First-principles data

With r²SCAN, we obtain for Hf2PrLiN4 (space group No. 63) an electron DOS mass mde of 0.42 m_0, an effective density of states in the conduction band at 300 K of 6.8e+18 per cm³, a spacing of the two lowest CBs of 0.89 eV, a valence-band hole effective mass of 1.1 m_0, a valence-band density-of-states effective mass of 1.8 m_0 and a valence-band effective DOS at 300 K of 6e+19 per cm³.

Calculations on C13H13N5S (space group No. 2) with r²SCAN+rVV10 yield an electron DOS mass mde of 12 m_0, an effective density of states in the conduction band at 300 K of 1e+21 per cm³, a spacing of the two lowest CBs of 0.06 eV, a valence-band hole effective mass of 14 m_0, a valence-band density-of-states effective mass of 11 m_0 and a valence-band effective DOS at 300 K of 8.7e+20 per cm³.

With r²SCAN+rVV10 shifted to the HSE06 gap, we obtain for C4H12Cl2PdS2 (space group No. 14) a refractive index n along [010] at λ = 589 nm of 1.83, a refractive index at 589 nm for light polarized at 23° to a of 1.86 and a n (λ = 589 nm, E at 53° to c) of 1.98.

With r²SCAN+rVV10 shifted to the HSE06 gap, we obtain for InS (space group No. 160) a theoretical optical absorption onset relative to Eg of 0.08 eV, a direct absorption onset at α = 10 μm⁻¹ of 3.46 eV, a direct-transition absorption coefficient α(589 nm) of 2.1 per μm and an ideal solar cell efficiency for a 0.5 μm thick absorber with direct absorption only of 24.9 %.

Calculations on Ba2CuMgV2F14 (space group C2/c) with r²SCAN+U yield a Cu magnetic moment of -0.75 Bohr magnetons and a V magnetic moment of 1.50 Bohr magnetons.

Calculations on InCe2Rb3Se6 (space group No. 12) with r²SCAN+rVV10 yield a first-neighbor distance r(In–Se) of 2.84 Å, a first-neighbor distance r(Ce–Se) of 2.99 Å and a first-neighbor distance r(Rb–Se) of 3.39 Å.

With r²SCAN+rVV10 shifted to the HSE06 gap, we obtain for Rb3Bi2UTe6 (space group C2/m) a long-wavelength refractive index of 2.81, an electronic dielectric constant of 7.91, a refractive index at a wavelength of 589 nm of 3.03, a Δn(λ → ∞) of 0.331, a refractive-index anisotropy at 589 nm of 0.297 and a direct absorption onset at α = 1 μm⁻¹ of 1.73 eV.

Calculations on SrTiF6 (space group Fm-3m) with r²SCAN yield an electron DOS mass mde of 27 m_0, an effective density of states in the conduction band at 300 K of 3.5e+21 per cm³, a spacing of the two lowest CBs of 0.00 eV, a valence-band hole effective mass of 8.5 m_0, a valence-band density-of-states effective mass of 27 m_0 and a valence-band effective DOS at 300 K of 3.5e+21 per cm³.